Simulation summary

gaseous SbH2(NiPr2)⁻, doublet, anion of: (diisopropylamido)dihydridoantimony by ωB97X-D3(BJ) (remark: the ion is at best metastable) -> shortest distance from the central antimony atom to a ligand hydrogen atom 1.721 Å, center-to-ligand d_max(Sb–H) 1.801 Å, d(Sb–N) 2.435 Å, θ(H–Sb–H) 86 °, minimum bond angle θ(H–Sb–N) 82 °, max. bond angle H-Sb-N 136 °